Calculated properties

- ZnCu2O3 [F222]: r²SCAN+U total magnetic moment per atom 0.0 μB per atom
- HgAg5Ti [P4/mmm]: DFT (r2SCAN) total magnetic moment per atom 0.0 μB per atom
- MnSr2O3 [Pmn2_1]: DFT (r2SCAN) G 47 GPa, Young's modulus (Y) 120 GPa
- FeTcTh2 [Amm2]: DFT (r2SCAN) total magnetic moment per atom 0.0 μB per atom
- AlWCa2 [P6_3/m]: DFT (r2SCAN) enthalpy of formation 0.2 eV atom⁻¹
- NaGaCr2O4 [R3m]: r²SCAN+U V/N 11 A^3/atom
- LiSi3BO8 [P1]: hybrid DFT (HSE06) V/N 12 A^3/atom
- AlMn3As3 [P6_3mc]: r²SCAN+rVV10 V/N 20 A^3/atom
- Sc2BeSiO6(11-2) [P2_1/c]: DFT (r2SCAN) (remark: perhaps lowered by a distortion) surface formation energy 0.9 J/m²
- Sb4B19O2N17Br5F [P1]: hybrid DFT (HSE06) calculated band gap 1.4 eV
- Ru2FeS6 [P2_1/c], no spin: r²SCAN+rVV10 ρ 5.84 g/cm³, atomisation energy per atom 4.75 eV atom⁻¹
- YInTe3 [Cm]: r²SCAN+rVV10 ρ 5.52 g/cm³, atomisation energy per atom 3.91 eV atom⁻¹
- Zr2FeMnY2Ca2O12(110) [Cc]: DFT (r2SCAN) (remark: may be polar) surface formation energy 1.3 J/m²
- Fe2O5 [Imm2]: r²SCAN+U with spin-orbit coupling angle of spin canting 0.15 degrees, net canted moment per magnetic ion 0.014 Bohr magnetons
- Ti2MoN4 [C2/m]: DFT (r2SCAN) enthalpy of formation -1.3 eV atom⁻¹
- Fe7Al8 [P4/mmm]: DFT (r2SCAN) total magnetic moment per atom 0.1 μB per atom